We ran DFT-r2SCAN on a (1 0 0) slab of HfRh3B in Pm-3m, no. 221 and found that its surface energy per unit area is 2.2 J m⁻².

We ran r2SCAN+rVV10 on the (010) surface of TaTe5 in Cmcm and found that its surface energy per unit area is 0.1 J m⁻².